First-principles data

Within r2SCAN+U with independent particles and HSE06's gap, rhombohedral magnesium iron scandium oxide (MgFeScO4) [R3m] (gap: HSE06, wavelength: 193, thickness: 500) is found to have an optical absorption coefficient α at 193 nm of 39.29 per μm, a theoretical maximum solar cell efficiency for a film 500 nm thick of 3.6 %, a high-frequency dielectric constant ε_∞ in the independent-particle approximation of 3.95 and an Abbe number (ν_d) of 18.2.